Computed values

Task: estimate the PBE result for cubic Pb<sub>4</sub>TeSe<sub>3</sub> (Pm-3m) (remark: doubtful: it includes the strain energy of another functional's geometry).
Answer: mixing enthalpy with respect to Fm-3m PbSe and Fm-3m PbTe 25.95 meV atom⁻¹

Task: estimate the HSE06 result for tetragonal Pb<sub>2</sub>TeSe (P4/mmm) (remark: doubtful: it includes the strain energy of another functional's geometry).
Answer: mixing enthalpy with respect to Fm-3m PbSe and Fm-3m PbTe 33.77 meV atom⁻¹